Computed values

[RPBE-D3//r2SCAN+rVV10] SiF4 on a Si(100)-(2×1) slab whose dimer atoms each carry one F, 0.85 intact molecules per nm² (remark: not checked against measurements): electronic adsorption energy ΔE_ads, exothermic negative = -0.20 eV
[RPBE-D3//r2SCAN+rVV10] adsorbed O3 on hydroxylated anatase-TiO2(001), 4.7 terminal OH/nm², 0.78 intact molecules per nm² (remark: not checked against measurements; the real surface's reconstruction is left out): electronic adsorption energy ΔE_ads, exothermic negative = -0.06 eV
[r2SCAN+rVV10] MgCp2 adsorbed on chlorinated monoclinic HfO2(-111), with 2.3 terminal Cl and 6.9 bridging Cl per nm², 0.76 intact molecules per nm² (remark: not checked against measurements): electronic adsorption energy ΔE_ads, exothermic negative = -0.52 eV
[r2SCAN+rVV10] Ge(100)-(2×1) surface bearing one OH and one H per Ge–Ge dimer (all OH on the same side of the row) plus adsorbed atomic oxygen, adsorbate density 0.78 nm^-2 (remark: not checked against measurements; a bond of the surface opens): electronic adsorption energy ΔE_ads, exothermic negative = -5.56 eV, adsorption energy with respect to 1/2 O2(g) = -2.72 eV